Computed values

formula & space group & system & method & remark & result & observed \\
\hline
CuBiO3 & - & film with its surfaces parallel to the (001) planes, about 13 Å thick (on the ordered crystal's own axes), with Sb for the outermost Bi & PBEsol+D3(BJ) & - & calculated VBM–CBM gap 0.3 eV & - \\
TlAsTe2 & No. 160 & neutral interstitial Cu atom (Cu_i), 28-atom cell & WC & - & calculated widest gap in the density of states around E_F 0.343 eV; calculated energy separation between the highest filled and lowest empty states 0.000 eV & undoped TlAsTe2 (amorphous): optical gap 0.62 eV (300 K) \\
La3In2Ge & P-3m1 & (10-10) surface, 18.6 Å film & r2SCAN meta-GGA & - & surface energy per unit area 0.9 J m⁻² & - \\
YScSe2 & No. 160 & neutral interstitial H atom (H_i), 28-atom cell & v2-sregTM & - & density of electronic states g(E) within roughly 0.4 eV on either side of the Fermi level 0.474 states/eV per atom & - \\
La6IrRhO14 & No. 12 & - & DFT (PBEsol) & doubtful & formation enthalpy -2.7 eV/atom & - \\
CsSc2F7 & No. 65 & neutral native F interstitial (F_i), 30-atom cell & MS-PBEl & - & calculated widest gap in the density of states around E_F 4.382 eV; calculated energy separation between the highest filled and lowest empty states 2.004 eV & - \\
cubic barium zirconium oxide & No. 221 & Ba-site Mg (Mg_Ba), 1 in 8 & DFT (PBEsol) & - & length of lattice vector a 4.164 Å; per-atom volume change ΔV/V_0 -1.236 % & - \\
TiAuCuIn & No. 216 & (110) slab, 4.5 Å film & r2SCAN meta-GGA & - & surface energy per unit area 1.1 J m⁻² & - \\
IrNiSe4 & No. 12 & - & HSE06+D3(BJ) & - & density of electronic states g(E) within roughly 0.2 eV on either side of the Fermi level 0.264 states/eV per atom & - \\
Co3Cu4 & R-3m & - & MACE-MPA-0 (machine-learned potential) & - & formation enthalpy 0.1 eV/atom & - \\
Mg4CuIn & No. 15 & (010) slab, 12.4 Å film & HSE06 hybrid DFT & - & density of electronic states g(E) within roughly 0.2 eV on either side of the Fermi level 0.357 states/eV per atom & - \\
In5GaAs3Sb3 & Cm & neutral Ga interstitial, 36-atom cell, from the pure elements & BEEF-vdW & doubtful: it includes the strain energy of another functional's geometry & formation energy E_f 1.2 eV & - \\
Sc4ZrCu & No. 123 & Cu-site Zn (Zn_Cu), 1 in 4 & DFT-LDA & - & density of electronic states g(E) within roughly 0.4 eV on either side of the Fermi level 1.401 states/eV per atom & - \\
cubic SrTiO3 & Pm-3m & Ni substituting for Ti, 7.14% Ni & vdW-DF2 & - & calculated widest gap in the density of states around E_F 1.306 eV; calculated energy separation between the highest filled and lowest empty states 1.306 eV & undoped SrTiO3 (perovskite, Pm-3m): band gap 3.25 eV (indirect) \\
KLaS2 (potassium lanthanum sulfide) & No. 166 & (11-20) slab, 8.5 Å film & r²SCAN+D3(BJ)-ATM & - & surface energy per unit area 0.8 J m⁻² & - \\
CaZrO3 (calcium zirconium trioxide) & No. 161 & (11-20) slab, 11.3 Å film & MS1 & - & electron affinity (EA) 1.7 eV & - \\